First-principles data

The reaction Si-C + HBr → Si-Br + H-C of one molecule with one Si-C bond in amorphous hydrogenated silicon carbonitride (a-SiCN:H) containing 39 at.% hydrogen (Si36N22C28H54 model) (at one 1.89 Å bond picked for a low transition state, with the attacked Si bonded to 1 H, 2 N and 1 C, and the leaving C to 1 H and 3 Si at angles of 99°, 112° and 124° to the bond, with the molecule beside it, before it reacts) was studied in r²SCAN+rVV10 (remark: the glass is a bond-switching model), where its d(Si–C) between the attacked and leaving atoms equals 1.88 Å, its distance between the attacked Si and the Br of the molecule equals 4.25 Å, its separation of the migrating hydrogen from the molecule-derived bromine equals 1.47 Å and its d(C_leaving–H_transferred) equals 3.62 Å.